First-principles data

| formula | symmetry | case | functional | remark | result |
|---|---|---|---|---|---|
| wurtzite GaN | P63mc | Al on Ga's site next to a vacancy of Ga, charge -1, spin 1, about C1 symmetry, nucleus: N with 3 Ga at 1.86 to 1.87 Å, 3.47 Å from the atom with the most spin | hybrid DFT (HSE06) | - | isotropic part of the nitrogen-14 hyperfine tensor 4.20 MHz; axial part b of the ¹⁴N hyperfine interaction (A∥ = a_iso + 2b) 1.80 MHz; ¹⁴N quadrupole coupling constant e²qQ/h -1.77 MHz; EFG asymmetry parameter η 0.09; spin density integrated over the atom's Voronoi cell 0.071 electrons; l = 0 projected spin population in the atom's PAW sphere 0.004 electrons |
| beta-Si3N4 | P6_3/m, no. 176 | substitutional Fe impurity at the Si site, charge 0, spin 2, about Cs symmetry, nucleus: N with 3 Si at 1.73 to 1.74 Å, 4.45 Å from the atom with the most spin | PBEsol on HSE06 geometries | the ground state is unsure | isotropic part of the nitrogen-14 hyperfine tensor -0.04 MHz; axial part b of the ¹⁴N hyperfine interaction (A∥ = a_iso + 2b) -0.16 MHz; ¹⁴N quadrupole coupling constant e²qQ/h -2.04 MHz; spin density integrated over the atom's Voronoi cell -0.012 electrons |
| 2H-AlN | - | Al vacancy, charge -1, spin 1, about Cs symmetry, nucleus: N with 3 Al at 1.79 to 1.82 Å, 3.37 Å from the atom with the most spin, mean of 2 alike | PBEsol on HSE06 geometries | - | isotropic part of the nitrogen-14 hyperfine tensor 4.38 MHz; axial part b of the ¹⁴N hyperfine interaction (A∥ = a_iso + 2b) 4.21 MHz; spin density integrated over the atom's Voronoi cell 0.196 electrons |